r2SCAN meta-GGA gives an O atom (bonded to 1 In, 1 Ga and 1 Zn; 3.54 Å from the defect) at interstitial H (charge -1; as H on metal; nearest metals Ga at 1.6 Å, Zn at 2.1 Å, Ga at 3.2 Å, Zn at 3.4 Å and In at 3.7 Å) in low-density amorphous InGaZnO4 (4.75 g/cm³) (remark: such values missed their lab check; a learned potential made the glass; usually not the lowest form at this charge) a ¹⁷O NMR quadrupolar coupling parameter C_Q of 4.62 MHz and a ηQ of 0.62.